{"formula": "aqueous cleavage of the Si-As bond of SiH2(OH)-AsH2 (a cluster model of arsenic-doped silicon) by water (helped by NH3)", "case": "3 added explicit waters, c(etchant) = 1 mol/L, along the associative path", "xc": "PBE0-D3(BJ)/SMD//B3LYP-D4", "remark": "this method missed its lab check", "overall free-energy barrier ΔG‡ (25 °C, largest climb from the reactants or any earlier minimum) [kJ mol⁻¹]": 48.4, "log10 of the Eyring rate constant per bond (s⁻¹) at 25 °C and 1 M etchant": 4.3}
{"formula": "aqueous cleavage of the Si-P bond of SiH2(OH)-PH2 (a cluster model of phosphorus-doped silicon) by acid hydrolysis with H3O⁺", "case": "reactants plus 3 explicit H2O, etchant conc. 1 M, direct non-adduct route", "xc": "r2SCAN-D4/SMD//B3LYP-D4", "remark": "this method missed its lab check; probably too high, as the hydronium must stay beside the bond", "overall free-energy barrier ΔG‡ (25 °C, largest climb from the reactants or any earlier minimum) [kJ mol⁻¹]": 63.2, "log10 of the Eyring rate constant per bond (s⁻¹) at 25 °C and 1 M etchant": 1.7}
{"formula": "cleavage of the Si–Si bond in the Si cluster model SiH(SiH3)2-SiH3 by aqueous OH⁻", "case": "2 added explicit waters, c(etchant) = 1 mol/L, along the associative path", "xc": "PBE0-D3(BJ)/SMD//B3LYP-D4", "remark": "this method missed its lab check", "overall free-energy barrier ΔG‡ (25 °C, largest climb from the reactants or any earlier minimum) [kJ mol⁻¹]": 52.5, "log10 of the Eyring rate constant per bond (s⁻¹) at 25 °C and 1 M etchant": 3.6}
{"formula": "aqueous-phase hydrolysis of the Al-Sb linkage by H3O⁺ in the AlCl2(H2O)-SbH2 cluster representing AlSb", "case": "3 additional explicit waters, 1 M etchant, alternative (not the lowest) path, hydrolysis", "xc": "ωB97M-V/SMD//B3LYP-D4", "remark": "this method missed its lab check; the metal has fewer neighbors than in many solids, so may react far more easily than its film; the metal may hold too few waters; ωB97M-V's barriers on metals are below measured ones", "overall free-energy barrier ΔG‡ (25 °C, largest climb from the reactants or any earlier minimum) [kJ mol⁻¹]": 43.3}
{"formula": "acid (H3O⁺) hydrolysis of the Ge–O bond of the Ge silicate cluster model GeF3–OSi(OH)3 in water", "case": "3 added explicit waters, c(etchant) = 1 mol/L, along the associative path", "xc": "r2SCAN-D4/SMD//B3LYP-D4", "remark": "this method missed its lab check", "overall free-energy barrier ΔG‡ (25 °C, largest climb from the reactants or any earlier minimum) [kJ mol⁻¹]": 30.6, "log10 of the Eyring rate constant per bond (s⁻¹) at 25 °C and 1 M etchant": 7.4}
{"formula": "H2O2 + F⁻ (aq) oxidation of the Si–C bond of the SiC or SiCO cluster model SiF3–CH2SiH3", "case": "+3 explicit H2O, [preassociated etchant] = 1 M, stepwise oxidation", "xc": "ωB97M-V/C-PCM//B3LYP-D4", "remark": "this method missed its lab check; probably too high, as this functional overestimates saddles with a long O-O bond", "overall free-energy barrier ΔG‡ (25 °C, largest climb from the reactants or any earlier minimum) [kJ mol⁻¹]": 113.6, "log10(k_Eyring/s⁻¹) per bond at 25 °C with 1 mol/L pre-associated etchant": -7.1}
{"formula": "wet-etch reaction in which aqueous H2F3⁻ cleaves the Si-O bond of Si(OH)3-OPO(OH)2 (a molecular model of phosphosilicate glass)", "case": "3 added explicit waters, c(etchant) = 1 mol/L, along the associative path", "xc": "r2SCAN-D4/SMD//B3LYP-D4", "remark": "this method missed its lab check", "overall free-energy barrier ΔG‡ (25 °C, largest climb from the reactants or any earlier minimum) [kJ mol⁻¹]": 36.8, "log10 of the Eyring rate constant per bond (s⁻¹) at 25 °C and 1 M etchant": 6.3}
{"formula": "Mo–N hydrolysis step in wet etching of surface-oxidized molybdenum nitride by pure water (MoO2(OH)-NHMoO2OH cluster)", "case": "microsolvated by 3 additional waters, hydrolysis in pure water", "xc": "ωB97M-V/SMD//B3LYP-D4", "remark": "this method missed its lab check; the metal has fewer neighbors than in many solids, so may react far more easily than its film; the metal may hold too few waters; ωB97M-V's barriers on metals are below measured ones; forms with a further bridge, which can be much lower, were left out", "overall free-energy barrier ΔG‡ (25 °C, largest climb from the reactants or any earlier minimum) [kJ mol⁻¹]": 23.7, "log10 of the pseudo-first-order Eyring rate constant per bond in s⁻¹ at 25 °C in pure water": 8.6}
{"formula": "the aqueous cleavage of the In-O bond of In(OH)2(H2O)-OIn(OH)2(H2O) (a cluster model of In2O3) by H2SO4", "case": "3 further explicit waters, etchant at 1 mol/L, its parts already together, an alternative to the lowest path found, a path on which the metal first binds the new group", "xc": "PBE0-D3(BJ)/SMD//B3LYP-D4", "remark": "this method missed its lab check; the metal has fewer neighbors than in many solids, so may react far more easily than its film; the metal may hold too few waters; ωB97M-V's barriers on metals are below measured ones; forms with a further bridge, which can be much lower, were left out", "overall free-energy barrier ΔG‡ (25 °C, largest climb from the reactants or any earlier minimum) [kJ mol⁻¹]": 49.6}
{"formula": "HF2⁻-mediated Si–O bond scission in the SiO2 model cluster Si(OSiH3)F2-OSiH3 in water", "case": "extra explicit waters: 6, etchant: 1 M, mechanism: associative, path: alternative to the lowest found", "xc": "r2SCAN-D4/SMD//B3LYP-D4", "remark": "this method missed its lab check", "overall free-energy barrier ΔG‡ (25 °C, largest climb from the reactants or any earlier minimum) [kJ mol⁻¹]": 30.2}
{"formula": "SiON wet-etch step in which H2F3⁻ cleaves the Si-O bond of the model cluster Si(NH2)2(OH)-OSiH3 in water", "case": "extra explicit waters: 3, etchant: 1 M, mechanism: associative, path: alternative to the lowest found", "xc": "r2SCAN-D4/SMD//B3LYP-D4", "remark": "this method missed its lab check", "overall free-energy barrier ΔG‡ (25 °C, largest climb from the reactants or any earlier minimum) [kJ mol⁻¹]": 90.2}
{"formula": "Y–O bond cleavage by H3PO4 in the yttrium silicate cluster model Y(OH)2(H2O)-OSi(OH)3 in aqueous solution", "case": "pathway other than the lowest located, new ligand first coordinates at the metal center, 3 additional waters treated explicitly, 1 molar etchant", "xc": "ωB97M-V/C-PCM//B3LYP-D4", "remark": "this method missed its lab check; the metal has fewer neighbors than in many solids, so may react far more easily than its film; the metal may hold too few waters; ωB97M-V's barriers on metals are below measured ones; forms with a further bridge, which can be much lower, were left out", "overall free-energy barrier ΔG‡ (25 °C, largest climb from the reactants or any earlier minimum) [kJ mol⁻¹]": 51.9}
{"formula": "aqueous Sn-O scission with H3PO4 as the etching species (Sn(OH)3-OSn(OH)3 cluster for SnO2)", "case": "1 further explicit water, etchant at 1 mol/L, an alternative to the lowest path found, a path on which the metal first binds the new group", "xc": "ωB97M-V/C-PCM//B3LYP-D4", "remark": "this method missed its lab check; the metal has fewer neighbors than in many solids, so may react far more easily than its film; the metal may hold too few waters; ωB97M-V's barriers on metals are below measured ones; forms with a further bridge, which can be much lower, were left out", "overall free-energy barrier ΔG‡ (25 °C, largest climb from the reactants or any earlier minimum) [kJ mol⁻¹]": 71.0}
{"formula": "H2PO4⁻-mediated Si–O bond scission in the SiO2 model cluster Si(OSiH3)2(OH)-OH in water", "case": "3 added explicit waters, c(etchant) = 1 mol/L, along the associative path", "xc": "PBE0-D3(BJ)/SMD//B3LYP-D4", "remark": "this method missed its lab check", "overall free-energy barrier ΔG‡ (25 °C, largest climb from the reactants or any earlier minimum) [kJ mol⁻¹]": 46.1, "log10 of the Eyring rate constant per bond (s⁻¹) at 25 °C and 1 M etchant": 4.7}
{"formula": "aqueous cleavage of the Si-O bond of Si(OH)3-OSO2OH (a cluster model of SiO2 in sulfuric acid) by HO2⁻ (keeping its O-O bond)", "case": "3 added explicit waters, c(etchant) = 1 mol/L, along the associative path", "xc": "LC-ωPBE-D3(BJ)/SMD//B3LYP-D4", "remark": "this method missed its lab check", "overall free-energy barrier ΔG‡ (25 °C, largest climb from the reactants or any earlier minimum) [kJ mol⁻¹]": 46.3, "log10 of the Eyring rate constant per bond (s⁻¹) at 25 °C and 1 M etchant": 4.7}
{"formula": "the aqueous cleavage of the Zr-O bond of Zr(OH)3-OZr(OH)3 (a cluster model of ZrO2) by HF2⁻", "case": "2 further explicit waters, etchant at 1 mol/L, a path on which the metal first binds the new group", "xc": "PBE0-D3(BJ)/SMD//B3LYP-D4", "remark": "this method missed its lab check; the metal has fewer neighbors than in many solids, so may react far more easily than its film; the metal may hold too few waters; ωB97M-V's barriers on metals are below measured ones; forms with a further bridge, which can be much lower, were left out", "overall free-energy barrier ΔG‡ (25 °C, largest climb from the reactants or any earlier minimum) [kJ mol⁻¹]": 52.2, "log10 of the Eyring rate constant per bond (s⁻¹) at 25 °C and 1 M etchant": 3.6}
{"formula": "aqueous cleavage of the Si-O bond of Si(OH)3-OB(OH)2 (a cluster model of borosilicate glass) by HF2⁻ with NH4⁺", "case": "3 additional explicit water molecules, 1 M preassociated etchant, associative pathway", "xc": "LC-ωPBE-D3(BJ)/SMD//B3LYP-D4", "remark": "this method missed its lab check", "overall free-energy barrier ΔG‡ (25 °C, largest climb from the reactants or any earlier minimum) [kJ mol⁻¹]": 43.6, "log10(k_Eyring/s⁻¹) per bond at 25 °C with 1 mol/L pre-associated etchant": 5.2}
{"formula": "oxidation of the Si–C bond in low-k OSG (modeled as a Si(OSiH3)2(OH)-CH3 cluster) by H2SO5 in water", "case": "+3 explicit H2O, [preassociated etchant] = 1 M, stepwise oxidation", "xc": "ωB97M-V/C-PCM//B3LYP-D4", "remark": "this method missed its lab check; B3LYP-D4 and ωB97M-V disagree, so the saddle may be misplaced; probably too high, as this functional overestimates saddles with a long O-O bond", "overall free-energy barrier ΔG‡ (25 °C, largest climb from the reactants or any earlier minimum) [kJ mol⁻¹]": 174.6, "log10(k_Eyring/s⁻¹) per bond at 25 °C with 1 mol/L pre-associated etchant": -17.8}
{"formula": "aqueous cleavage of the Si-O bond of SiF-O at a corner of the cage Si4O6, whose other corners bear H (a cluster model of SiO2) by water (helped by H3PO4)", "case": "extra explicit waters: 3, etchant: 1 M, mechanism: associative, path: alternative to the lowest found", "xc": "LC-ωPBE-D3(BJ)/SMD//B3LYP-D4", "remark": "this method missed its lab check", "overall free-energy barrier ΔG‡ (25 °C, largest climb from the reactants or any earlier minimum) [kJ mol⁻¹]": 36.5}
{"formula": "aqueous hydrolysis of the silicon model compound SiH(SiH3)2-SiH3 at the Si-Si bond", "case": "with 1 more explicit water, in pure H2O, direct path bypassing any adduct", "xc": "LC-ωPBE-D3(BJ)/SMD//B3LYP-D4", "remark": "this method missed its lab check; a structure keeps a stray imaginary mode", "overall free-energy barrier ΔG‡ (25 °C, largest climb from the reactants or any earlier minimum) [kJ mol⁻¹]": 176.8, "log10 of the pseudo-first-order Eyring rate constant per bond in s⁻¹ at 25 °C in pure water": -18.2}
{"formula": "aqueous cleavage of the Si-O bond of Si(C2H5)(CH3)2-OSiH3 (a cluster model of a silylated oxide or low-k film) by HF", "case": "extra explicit waters: 3, etchant: 1 M, mechanism: associative, path: alternative to the lowest found", "xc": "r2SCAN-D4/SMD//B3LYP-D4", "remark": "this method missed its lab check", "overall free-energy barrier ΔG‡ (25 °C, largest climb from the reactants or any earlier minimum) [kJ mol⁻¹]": 105.9}
{"formula": "the aqueous cleavage of the Si-Si bond of Si(SiH3)(OH)2-SiH3 (a cluster model of silicon) by F⁻", "case": "2 further explicit waters, etchant at 1 mol/L, associative path", "xc": "PBE0-D3(BJ)/SMD//B3LYP-D4", "remark": "this method missed its lab check", "overall free-energy barrier ΔG‡ (25 °C, largest climb from the reactants or any earlier minimum) [kJ mol⁻¹]": 38.3, "log10 of the Eyring rate constant per bond (s⁻¹) at 25 °C and 1 M etchant": 6.1}
{"formula": "aqueous cleavage of the Si-C bond of Si(OH)2F-CH2SiH3 (a cluster model of SiC or SiCO) by HF with H3O⁺", "case": "explicit solvation by 3 extra waters, 1 molar etchant in preassociated form, associative channel, distinct from the lowest channel identified", "xc": "ωB97M-V/C-PCM//B3LYP-D4", "remark": "this method missed its lab check", "overall free-energy barrier ΔG‡ (25 °C, largest climb from the reactants or any earlier minimum) [kJ mol⁻¹]": 158.8}
{"formula": "oxidative attack of H2O2 on the Al–As bond of the Al(OH)2(H2O)–AsH2 cluster model of AlAs in water", "case": "extra explicit H2O: 3, etchant: 1 mol/L, reaction type: multistep oxidation", "xc": "r2SCAN-D4/SMD//B3LYP-D4", "remark": "this method missed its lab check; the metal has fewer neighbors than in many solids, so may react far more easily than its film; the metal may hold too few waters; ωB97M-V's barriers on metals are below measured ones", "overall free-energy barrier ΔG‡ (25 °C, largest climb from the reactants or any earlier minimum) [kJ mol⁻¹]": 21.9, "log10 of the Eyring rate constant per bond (s⁻¹) at 25 °C and 1 M etchant": 9.0}
{"formula": "the aqueous cleavage of the Al-As bond of Al(OH)2(H2O)-AsH2 (a cluster model of AlAs) by H3PO4", "case": "3 further explicit waters, etchant at 1 mol/L, an alternative to the lowest path found, direct path with no adduct", "xc": "r2SCAN-D4/SMD//B3LYP-D4", "remark": "this method missed its lab check; the metal has fewer neighbors than in many solids, so may react far more easily than its film; the metal may hold too few waters; ωB97M-V's barriers on metals are below measured ones", "overall free-energy barrier ΔG‡ (25 °C, largest climb from the reactants or any earlier minimum) [kJ mol⁻¹]": 34.2}
{"formula": "H3PO4-mediated Ge–O cleavage of Ge(OH)3-OSiH3 in water (cluster model for the oxide of SiGe)", "case": "+1 explicit H₂O, etchant 1 mol/L, alternative associative pathway (not the lowest-barrier one found)", "xc": "LC-ωPBE-D3(BJ)/SMD//B3LYP-D4", "remark": "this method missed its lab check", "overall free-energy barrier ΔG‡ (25 °C, largest climb from the reactants or any earlier minimum) [kJ mol⁻¹]": 46.9}
{"formula": "the aqueous cleavage of the Si-O bond of Si(CH3)3-OH (a cluster model of a low-k organosilicate) by water (helped by H3PO4)", "case": "3 further explicit waters, etchant at 1 mol/L, an alternative to the lowest path found, direct path with no adduct", "xc": "PBE0-D3(BJ)/SMD//B3LYP-D4", "remark": "this method missed its lab check", "overall free-energy barrier ΔG‡ (25 °C, largest climb from the reactants or any earlier minimum) [kJ mol⁻¹]": 85.9}
{"formula": "the aqueous cleavage of the Sn-N bond of Sn(OH)3-NHSn(OH)3 (a cluster model of the oxidised surface of a nitride of Sn) by H2O2 (keeping its O-O bond)", "case": "3 further explicit waters, etchant at 1 mol/L, a path on which the metal first binds the new group", "xc": "ωB97M-V/C-PCM//B3LYP-D4", "remark": "this method missed its lab check; the metal has fewer neighbors than in many solids, so may react far more easily than its film; the metal may hold too few waters; ωB97M-V's barriers on metals are below measured ones; forms with a further bridge, which can be much lower, were left out", "overall free-energy barrier ΔG‡ (25 °C, largest climb from the reactants or any earlier minimum) [kJ mol⁻¹]": 61.6, "log10 of the Eyring rate constant per bond (s⁻¹) at 25 °C and 1 M etchant": 2.0}
{"formula": "aqueous-phase hydrolysis of the Si-O linkage by H3O⁺ in the Si(OH)3-OSi(OH)2F cluster representing SiO2", "case": "extra explicit waters: 3, etchant: 1 M, mechanism: associative, path: alternative to the lowest found", "xc": "PBE0-D3(BJ)/SMD//B3LYP-D4", "remark": "this method missed its lab check; probably too high, as the hydronium must stay beside the bond", "overall free-energy barrier ΔG‡ (25 °C, largest climb from the reactants or any earlier minimum) [kJ mol⁻¹]": 100.4}
{"formula": "the aqueous cleavage of the Si-Si bond of SiH(OH)2-SiH3 (a cluster model of silicon) by NH2O⁻", "case": "3 further explicit waters, etchant at 1 mol/L, associative path", "xc": "PBE0-D3(BJ)/SMD//B3LYP-D4", "remark": "this method missed its lab check", "overall free-energy barrier ΔG‡ (25 °C, largest climb from the reactants or any earlier minimum) [kJ mol⁻¹]": 41.6, "log10 of the Eyring rate constant per bond (s⁻¹) at 25 °C and 1 M etchant": 5.5}
{"formula": "NH3-assisted hydrolysis of the Si-H bond in SiH(GeH3)2-H, a SiGe cluster model, in water", "case": "3 added explicit waters, c(etchant) = 1 mol/L, along the associative path", "xc": "r2SCAN-D4/SMD//B3LYP-D4", "remark": "this method missed its lab check; rough, as its top isn't a saddle", "overall free-energy barrier ΔG‡ (25 °C, largest climb from the reactants or any earlier minimum) [kJ mol⁻¹]": 93.4, "log10 of the Eyring rate constant per bond (s⁻¹) at 25 °C and 1 M etchant": -3.6}
{"formula": "aqueous Ge-Si scission with HF as the etching species (GeH2(SiH3)-SiH3 cluster for SiGe)", "case": "no additional explicit waters, 1 M etchant, direct pathway without adduct formation", "xc": "DLPNO-CCSD(T)/CBS//B3LYP-D4 plus ωB97M-V/SMD solvation", "remark": "this method missed its lab check; ωB97M-V's barriers for Ge and SiGe are far above those from measured etch rates", "overall free-energy barrier ΔG‡ (25 °C, largest climb from the reactants or any earlier minimum) [kJ mol⁻¹]": 210.1, "log10 of the Eyring rate constant per bond (s⁻¹) at 25 °C and 1 M etchant": -24.0}